DFT results

Formula; Space group; Theory; Result
HgRhF₆; R3̄; r2SCAN shifted to the HSE06 gap; "n_o(589 nm) 1.92; refractive index at 589 nm for light polarized along c 2.12"
Ca₆Co₅O₁₅; C2; r2SCAN+U shifted to the HSE06 gap; "n at 589 nm along the indicatrix axis 41° from the crystallographic c axis 2.32; refractive index along the b axis at 589 nm 2.33; n(589 nm) at 36° from the a axis 2.65"
Sr₂HgAs₂; Cmc2₁; r2SCAN+rVV10 shifted to the HSE06 gap; "RI at 589 nm (along a) 3.86; refractive index along the b axis at 589 nm 3.59; refractive index at 589 nm for light polarized along c 3.65"
Cs₂Zn₃SiAs₄; C222; r2SCAN+rVV10 shifted to the HSE06 gap; "RI at 589 nm (along a) 3.42; refractive index along the b axis at 589 nm 2.92; refractive index at 589 nm for light polarized along c 3.43"
NaAcMo2O8; I-4; r2SCAN shifted to the HSE06 gap; "n_o(589 nm) 2.07; refractive index at 589 nm for light polarized along c 2.02"
TlAc(PO₄)₂; R3̄; r2SCAN shifted to the HSE06 gap; "n_o(589 nm) 1.87; refractive index at 589 nm for light polarized along c 1.89"
RuBrCl3; C2/m; r2SCAN+rVV10 shifted to the HSE06 gap; "refractive index n at 589 nm for polarisation normal to (100) 2.55; refractive index along the b axis at 589 nm 2.83; refractive index at 589 nm for light polarized along c 3.30"
HgCoPuO₆; P3̄1c; r2SCAN+U shifted to the HSE06 gap; "n_o(589 nm) 3.00; refractive index at 589 nm for light polarized along c 2.71"
Sr₂ErBiO₆; P2₁/c; r2SCAN shifted to the HSE06 gap; "refractive index at 589 nm approximately along c* 2.03; refractive index along the b axis at 589 nm 2.04; n(589 nm) at 6° from the a axis 2.04"
CuMn₂Fe₃(PO₄)₆; P1; r2SCAN+U shifted to the HSE06 gap; "n at 589 nm along the indicatrix axis 59° from the crystallographic c axis 2.27; n at 589 nm along the indicatrix axis 33° from the crystallographic c axis 2.47; n (λ = 589 nm, E at 14° to b) 2.68"
CsSeO₃F; P2₁/c; r2SCAN shifted to the HSE06 gap; "RI at 589 nm (along a) 1.58; refractive index along the b axis at 589 nm 1.60; n(589 nm, E ⊥ ab) 1.63"
MnPS₄; P1̄; r2SCAN+rVV10 shifted to the HSE06 gap; "n at 589 nm along the indicatrix axis 34° from the crystallographic c axis 2.24; n (λ = 589 nm, E at 34° to b) 2.86; RI at 589 nm (almost normal to the bc plane) 3.81"